According to r²SCAN, IrO2 (P42/mnm) (rutile-type structure, in tension along [100], other stresses relaxed) (remark: run without spin, though a magnetic state lies lower at the highest stress) has a transverse strain (perpendicular to the load and to [010], at 15% tensile strain) of -1.2 %, a transverse strain (perpendicular to the load and to [010], at 17.5% tensile strain) of -1.4 %, a transverse strain (perpendicular to the load and to [010], at 20% tensile strain) of -1.6 %, a transverse strain (perpendicular to the load and to [010], at 22.5% tensile strain) of -1.8 %, a transverse strain (perpendicular to the load and to [010], at 25% tensile strain) of -1.9 % and a transverse strain (perpendicular to the load and to [010], at 27.5% tensile strain) of -2.0 %.
According to r2SCAN+rVV10, a full inhibitor layer of 3-hexyne (bound by hexyne + H* → C6H11*) on Si(100)-(2×1) with two H per dimer, one on each dimer atom (A = 1.18 nm², θ = 3.4 molecules nm⁻²) (remark: this method missed its lab check on layers' densities and losses; this layer may not form) has a mean reaction energy per molecule of -2.11 eV and a reaction energy of putting back the most weakly held molecule of -2.05 eV.